Calculated properties

r2SCAN+rVV10 with HSE06 band edges run on CoPt(001) on NaRhO2(10-14) (remark: this method failed a lab check: a barrier's change between two metals on one substrate) finished: electron barrier height = 2.00 eV, hole barrier height = 1.25 eV